Calculated properties

Na3VSe4 (space group I-43m)
functional: DFT (r2SCAN)
V/N: 25 Å³ per atom